First-principles data

compound, space group, system, functional, remark, surface formation energy [J/m²]
HfTi2NbN4(010), "C2/m, monoclinic", t_film = 4.6 Å, PET-OMat-S (machine-learned potential), -, 2.52
TeSe(110), "P4/mmm, tetragonal", t_film = 14.3 Å, optB88-vdW, -, 0.34
SnCSi(11-20), "P3m1, trigonal", t_film = 5.5 Å, SevenNet-0 (machine-learned potential), -, 0.81
TaNb2CN2(010), "Imm2, orthorhombic", t_film = 8.8 Å, GGA-PBE, -, 1.36
C49 TiSi2(001), "Cmcm, orthorhombic", t_film = 7.2 Å, PET-OMAD-S (machine-learned potential), -, 1.86
Li3PSe4(100), "I-42m, tetragonal", t_film = 14.9 Å, RPBE+D3, doubtful: it includes the strain energy of another functional's geometry, 0.49
MnP-type NiSi, Pnma, "(100) surface, 10.3 Å film", MACE-MPA-0 (machine-learned potential), -, 2.04
Zr2CN(11-20), "R-3m, rhombohedral", t_film = 9.8 Å, PET-MAD-S 1.6 (machine-learned potential), -, 3.20